Simulation summary

Task: estimate the r2SCAN+rVV10 result for the band of the symmetric Si-H stretch of SiH3 bonded to Si (2 modes per cell) at the reacting site after the step Si2H6(g) → SiH3* + SiH3* (at the two atoms of one dimer (bare Si and bare Si)) on Si(001)-(2×1) slab with the remaining surface sites passivated by hydrogen (2.4 nm² cell) (remark: the product may have lower forms).
Answer: bond length averaged over the stretching bonds 1.486 Å and k∥ (Cartesian, interatomic, along the bond) 16.5 eV/Å²

Task: estimate the GGA-PBEsol result for the band of the antisymmetric C-H stretch of CH3 bonded to N (the lower in wavenumber of 2 such; 9 modes per cell) at the reacting site after the step Ge-H* + Hf(NMe2)4 → Ge-Hf(NMe2)3* + HNMe2 on H/Ge(100)-(2×1) at 1 ML coverage (one H on each dimerized Ge) (1.3 nm² cell) (remark: the product may have lower forms).
Answer: bond length averaged over the stretching bonds 1.112 Å

Task: estimate the r2SCAN+rVV10 result for the band of the O-H stretch of OH bonded to Si (2 modes per cell) at the reacting site before the step O-H* + SiMe2(NMe2)2 → O-SiMe2(NMe2)* + HNMe2 on α-cristobalite SiO2(101) with 4.9 single silanols per nm² (1.6 nm² cell).
Answer: bond length averaged over the stretching bonds 0.964 Å and k∥ (Cartesian, interatomic, along the bond) 48.9 eV/Å²

Q: What does r2SCAN+rVV10 give for the band of the antisymmetric N-H stretch of weakly hydrogen-bonded NH2 bonded to Si (2 modes per cell) at the reacting site before the step N-H* + SiMe3Cl → N-SiMe3* + HCl on NH2/NH-terminated β-Si3N4(0001) (6.0 NH2 nm⁻², 6.0 NH nm⁻²) (1.5 nm² cell)?
A: The bond length averaged over the stretching bonds is 1.011 Å, the k∥ (Cartesian, interatomic, along the bond) is 41.8 eV/Å² and the d(H···N) is 2.24 Å.

Q: What does rev-vdW-DF2 give for the band of the antisymmetric Zr-F stretch of F bonded to three Zr (mixed with the Zr-F stretch of F bonded to two Zr; 3 modes per cell) on fluorinated monoclinic ZrO2(-111), with 18.0 F per nm² (1.3 nm² cell)?
A: The bond length averaged over the stretching bonds is 2.194 Å.

Q: What does rev-vdW-DF2 give for the band of the O-C stretch of CH3 bonded to O (the lower in wavenumber of 2 such; 2 modes per cell) at the reacting site after the step O-H* + Hf(OMe)4 → O-Hf(OMe)3* + MeOH on hydroxyl-terminated monoclinic HfO2(-111) with 2.3 terminal and 2.3 bridged OH per nm² (1.3 nm² cell) (remark: the product may have lower forms)?
A: The bond length averaged over the stretching bonds is 1.438 Å.

Q: What does GGA-PBEsol give for the band of the symmetric C-H stretch of CH3 bonded to C (one mode per cell) at the reacting site before the step Et* + H* → C2H6 (earlier: C2H6 dissociates at a bond to H) on bare Ru(0001) (1.0 nm² cell)?
A: The bond length averaged over the stretching bonds is 1.104 Å.

Q: What does rev-vdW-DF2 give for the band of the antisymmetric Mo-F stretch of F bonded to Mo (mixed with the bend of OH bonded to two Al; 2 modes per cell) at the reacting site before the step O-H* + O-MoF5* → (O)2MoF4* + HF (earlier: MoF6 binds at O-H and loses F as HF) on hydroxylated (0001) surface of α-Al2O3 at a bridging OH coverage of 15.3 nm⁻² (1.4 nm² cell)?
A: The bond length averaged over the stretching bonds is 1.891 Å.